## As substituting for Si at the Σ5 (210)[001] symmetric tilt grain boundary in fluorite NiSi2, substitutional at the most open Si site, one solute per 1.30 nm²
DFT (r2SCAN) results
remark: not checked against measurements
solute binding energy relative to a substitutional site in bulk NiSi2, negative if bound: -0.70 eV